LiNiSb2 (#164) by r2SCAN -> average formation energy E_f for a vacancy set 1.00 eV
Pm3Al (#194) by r2SCAN -> average formation energy E_f for a vacancy set 1.22 eV
PrFeSi (#129) by r2SCAN -> average formation energy E_f for a vacancy set 1.74 eV
MnCo (#221) by r2SCAN -> average formation energy E_f for a vacancy set 2.39 eV
Ti5TaCo4 (P4/mmm) by r2SCAN -> average formation energy E_f for a vacancy set 2.05 eV
Sc4NiGe8 (Pmm2) by r2SCAN -> average formation energy E_f for a vacancy set 0.77 eV
TiNb2Si6 (#21) by r2SCAN -> average formation energy E_f for a vacancy set 2.80 eV
Ca2Zn3Ga (Cm) by r2SCAN -> average formation energy E_f for a vacancy set 1.29 eV
NiRh2 (I4/mmm) by r2SCAN -> average formation energy E_f for a vacancy set 1.73 eV
ScFe4Al8 (#139) by r2SCAN -> average formation energy E_f for a vacancy set 1.94 eV
Ti2GaGe3 (#38) by r2SCAN -> average formation energy E_f for a vacancy set 1.31 eV
Sc5Ge3 (#193) by r2SCAN -> average formation energy E_f for a vacancy set 1.89 eV
Lu5Si3 (#193) by r2SCAN -> average formation energy E_f for a vacancy set 1.90 eV
TiAuAl (P63/mmc) by r2SCAN -> average formation energy E_f for a vacancy set 1.37 eV
Nb6FeAl (#200) by r2SCAN -> average formation energy E_f for a vacancy set 3.01 eV
Rh2Sb (#62) by r2SCAN+rVV10 -> average formation energy E_f for a vacancy set 1.04 eV
TaNb6Au (#200) by r2SCAN -> average formation energy E_f for a vacancy set 2.94 eV
ThGe (#62) by r2SCAN -> average formation energy E_f for a vacancy set 2.29 eV
LaLuIr4 (#216) by r2SCAN -> average formation energy E_f for a vacancy set 1.60 eV
TiAu2 (#139) by r2SCAN -> average formation energy E_f for a vacancy set 1.22 eV
D023 ZrAl3 (I4/mmm) by r2SCAN -> average formation energy E_f for a vacancy set 1.58 eV
Ca3RhSb2 (Pnma) by r2SCAN+rVV10 -> average formation energy E_f for a vacancy set 1.74 eV
TaRh (P4/mmm) by r2SCAN -> average formation energy E_f for a vacancy set 2.22 eV
Sc2Co2Ni15 (#166) by r2SCAN -> average formation energy E_f for a vacancy set 1.49 eV